Simulation summary

bare W(110), reaction Hf(NMe2)4 → C8H23HfN4* + H* (by C-H scission; Hf(NMe2)4 = tetrakis(dimethylamido)hafnium) at a full inhibitor layer of pyridine (bound by pyridine → C5H4N* + ½ H2; 4.7 per nm²), less one molecule per cell,, 1.48 nm² cell by r²SCAN+rVV10 (remark: the inhibitors move aside, over an unknown barrier) → Bader charge on the reacting W atom in the transition state 0.24 e, Bader charge on the reacting C atom in the transition state 0.30 e, Bader charge on the reacting H atom in the transition state -0.27 e